Calculated properties

HSE06 predicts that the neutral V$_{P}$ defect (site 6 of 6) in rhombohedral Ga$_{2}$B$_{5}$P$_{6}$Sb (#160) (relative to the pure elements, supercell of 42 atoms) (remark: doubtful: it includes the strain energy of another functional's geometry) has a formation energy E$_{f}$ of 1.8 eV.

LDA gives the Te$_{Hg}$ defect in α-mercury sulfide (1-in-12 replacement) a computed widest band gap in the vicinity of the Fermi level of 0.613 eV and a computed ε(lowest unoccupied) − ε(highest occupied) of 0.613 eV. Measurements on undoped HgS (α, P3121) find a band gap of 2.03 eV (direct).

LDA gives monoclinic TaLi$_{2}$O$_{3}$ (#12) a volume per atom of 9 Å³/atom.

r2SCAN predicts that a neutral Ga vacancy (site 1 of 2) in V12Ga3Sn (Pmmm) (32-atom cell) has a mean outward relaxation of the nearest neighbours around the defect of -0.058 Å and a largest displacement magnitude among host-lattice atoms of 0.147 Å.

r2SCAN predicts that the Sb$_{Mg}$ defect in rhombohedral MgCaLi$_{2}$Cl$_{6}$ (#146) (1-in-4 replacement) has a computed widest band gap in the vicinity of the Fermi level of 2.107 eV and a computed ε(lowest unoccupied) − ε(highest occupied) of 1.571 eV.

PBEsol gives SrAu2SnS4 (I222) a computed E$_{gap}$ of 0.7 eV.

PBEsol gives monoclinic Mg$_{3}$SrBa$_{4}$Si$_{4}$ (#6) a heat of formation of -0.4 eV atom⁻¹.

r2SCAN+rVV10 gives a sheet of Ni5AlSe2 (I4/mmm) (3 layers) (remark: doubtful) a cleavage energy E$_{cl}$ of 0.4 J m⁻².

r2SCAN+D3(BJ) gives monoclinic PtSnS$_{4}$ (#10) a volume per atom of 21 Å³/atom.

LDA predicts that the tetragonal AuNi$_{2}$Hf$_{2}$(1 0 0) surface (#127) (3.5 Å thick film) (remark: doubtful: it includes the strain energy of another functional's geometry) has a surface formation energy of 2.3 J m⁻².

LDA predicts that the Sn$_{In}$ defect in orthorhombic Ga$_{3}$InN$_{2}$As$_{2}$ (#35) (1-in-4 replacement) has a D(E) averaged from about 0.4 eV below to about 0.4 eV above E$_{F}$ of 0.124 states/eV per atom.

PBEsol predicts that monoclinic Ni$_{2}$CuCo$_{3}$W$_{2}$ (#5) has a D(E) averaged from about 0.4 eV below to about 0.4 eV above E$_{F}$ of 0.706 states/eV per atom and a mixing energy relative to W$_{2}$Co$_{3}$Ni$_{3}$ and W$_{2}$Co$_{3}$Cu$_{3}$ in the R32 structure of -9.422 meV/atom.

HSE06 predicts that the neutral V$_{As}$ defect (site 2 of 4) in orthorhombic Al$_{2}$Ga$_{6}$As$_{7}$Sb (#25) (32-atom simulation cell) has a computed widest band gap in the vicinity of the Fermi level of 0.609 eV and a computed ε(lowest unoccupied) − ε(highest occupied) of 0.000 eV.

r2SCAN gives the orthorhombic Zn$_{3}$Mg$_{2}$S$_{5}$(1 0 0) surface (#44) (7.7 Å thick film) an ionization potential of 6.5 eV.

PBEsol gives the orthorhombic yttrium nickelate perovskite(1 0 0) surface (5.5 Å thick film) an E$_{vac}$ − E$_{CBM}$ of 5.1 eV.

optB88-vdW predicts that the trigonal Al$_{2}$NbHf$_{3}$C$_{2}$(11-20) surface (#156) (8.0 Å thick film) has a D(E) averaged from about 0.2 eV below to about 0.2 eV above E$_{F}$ of 0.621 states/eV per atom.

PBEsol gives the hexagonal InCu$_{5}$(10-10) surface (#189) (11.9 Å thick film) an E$_{vac}$ − E$_{F}$ of 4.6 eV.

HSE12 predicts that the hexagonal GaMg(11-20) surface (#187) (4.7 Å thick film) (remark: doubtful: it includes the strain energy of another functional's geometry) has a surface formation energy of 0.7 J m⁻².

r2SCAN+rVV10 predicts that tetragonal Ir$_{5}$Hf$_{3}$B$_{2}$ (#127) has a D(E) averaged from about 0.4 eV below to about 0.4 eV above E$_{F}$ of 0.279 states/eV per atom.

r2SCAN gives Zr4Ta2C5 (C2/m) a computed E$_{gap}$ of 0.0 eV.

r2SCAN gives monoclinic Zn$_{3}$Ni$_{4}$Mn$_{2}$ (#12) a magnetization M of 0.9 μ_B/atom.

PET-OMat-S (machine-learned potential) gives orthorhombic AlInBP$_{3}$ (#31) a volume per atom of 19 Å³/atom.

TASK predicts that the hexagonal AlMgB$_{4}$(11-20) surface (#191) (9.1 Å thick film) has a D(E) averaged from about 0.2 eV below to about 0.2 eV above E$_{F}$ of 0.173 states/eV per atom.

HSE06 predicts that Rh substituting for Cu in T′-La2CuO4 (I4/mmm) (1 in 5) (remark: doubtful: it includes the strain energy of another functional's geometry) has a substitution energy E$_{sub}$ of -1.4 eV.

HSE06 gives the neutral V$_{Ga}$ defect (site 3 of 6) in monoclinic Ga$_{6}$InAs$_{6}$Sb (#8) (relative to the pure elements, supercell of 42 atoms) (remark: doubtful: it includes the strain energy of another functional's geometry) a formation energy E$_{f}$ of 4.2 eV.

PBEsol gives the tetragonal Ga$_{3}$Rh(1 0 0) surface (#136) (6.5 Å thick film) a computed E$_{gap}$ of 0.0 eV.

r2SCAN predicts that Ta substituting for V in VAl4O7 (Cmcm) (1 in 4) (remark: doubtful) has a substitution energy E$_{sub}$ of 3.0 eV.

r2SCAN gives the Mo$_{Zr}$ defect (13-fold site) in monoclinic Zr$_{3}$Co$_{2}$Si$_{4}$ (#12) (1-in-9 replacement) a D(E) averaged from about 0.4 eV below to about 0.4 eV above E$_{F}$ of 0.564 states/eV per atom.

r2SCAN gives the neutral V$_{S}$ defect (site 2 of 2) in orthorhombic ZrSSe (#31) (24-atom simulation cell) (remark: doubtful: the moment doesn't fit the electron count, so bands are partly filled on this k-mesh) a M$_{tot}$ per cell of 1.757 μB and a maximum atom-resolved spin moment of 0.259 μB.

PBEsol predicts that the Gd$_{Ag}$ defect in chalcopyrite silver indium telluride (1-in-8 replacement) (remark: doubtful) has a M$_{tot}$ per cell of 6.783 μB and a maximum atom-resolved spin moment of 6.813 μB.

r2SCAN+rVV10 gives the Ga$_{Ge}$ defect (site 4 of 6) in monoclinic Ge$_{8}$SSe$_{7}$ (#6) (with 12.5% gallium) an a-axis lattice constant of 4.683 Å, a lattice parameter b of 7.436 Å, a c-axis lattice parameter of 10.59 Å, a ⟨d$_{NN}$⟩ (dopant site, 3-fold coordination) of 2.557 Å and a ΔV/V (per-atom volumes) of -1.683 %.

r2SCAN+rVV10 gives trigonal CoRh$_{2}$ (#164) a volume per atom of 13 Å³/atom.